- MgAgCl3 (P21/m, No. 11), (110)-oriented surface, 13.1 Å film: HSE06 (remark: doubtful: it includes the strain energy of another functional's geometry) E_surf 0.18 J m-2
- YSc4Ir5 (P4/mmm, No. 123), (101)-oriented surface, 9.5 Å film: SevenNet-l3i5 (machine-learned potential) E_surf 1.78 J m-2
- MoNiCu (P-6m2), (11-20) surface, 6.1 Å film: PBEsol E_surf 2.82 J m-2
- Rh3Sn4 (R-3m, No. 166), (10-11)-oriented surface, 10.5 Å film: HSE06 (remark: doubtful: it includes the strain energy of another functional's geometry) E_surf 1.02 J m-2
- Fe5Al4Si (P4/mmm), (110) surface, 6.0 Å film: vdW-DF2 (remark: doubtful: it includes the strain energy of another functional's geometry) E_surf 1.65 J m-2
- ScSnTe (P4/nmm), (100) surface, 10.1 Å film: PBEsol E_surf 0.89 J m-2
- WNi2 (P6/mmm, No. 191), (10-10)-oriented surface, 3.5 Å film: AM05 E_surf 3.44 J m-2
- Mg2CdHgSe4 (P3m1, No. 156), (11-20)-oriented surface, 6.4 Å film: LDA (remark: doubtful: it includes the strain energy of another functional's geometry) E_surf 0.50 J m-2
- ScInZnSe3 (Cmcm, No. 63), (110)-oriented surface, 11.2 Å film: optPBE-vdW (remark: doubtful: it includes the strain energy of another functional's geometry) E_surf 0.49 J m-2
- CaMgIn (P-62m, No. 189), (10-10)-oriented surface, 6.9 Å film: SG4 (remark: doubtful: it includes the strain energy of another functional's geometry) E_surf 0.92 J m-2
- Sr5AgO6 (C2/m, No. 12), (010)-oriented surface, 10.5 Å film: MACE-MPA-0 (machine-learned potential) E_surf 1.13 J m-2
- Sr3As2 (Immm, No. 71), (100)-oriented surface, 6.8 Å film: r2SCAN E_surf 0.81 J m-2
- Sc3Zn2Ga (P-3m1), (11-20) surface, 9.3 Å film: HSE06 (remark: doubtful: it includes the strain energy of another functional's geometry) E_surf 1.44 J m-2
- Pd5Al6 (C2/m, No. 12), (110)-oriented surface, 11.0 Å film: PBEsol E_surf 1.72 J m-2
- Mg2Si (P4/nmm), (100) surface, 4.1 Å film: HSE06 (remark: doubtful: it includes the strain energy of another functional's geometry) E_surf 0.66 J m-2
- GaAl2BN4 (I-4, No. 82), (100)-oriented surface, 4.2 Å film: PBEsol E_surf 2.03 J m-2